Be2Ge2PSbAs2 (C2, no. 5) was studied in r2SCAN+rVV10, where its atomic volume equals 20.3 Å³ per atom.

TaNbMo2 (Cmm2, no. 35) was studied in MACE-MPA-0 (machine-learned potential), where its atomic volume equals 16.9 Å³ per atom.

VIr2Zn (P4/mmm, no. 123) was studied in r2SCAN meta-GGA, where its atomic volume equals 13.7 Å³ per atom.

Within vdW-DF3-opt2, Hf2PtSe4TeS (Cm, no. 8) is found to have an atomic volume of 23.8 Å³ per atom.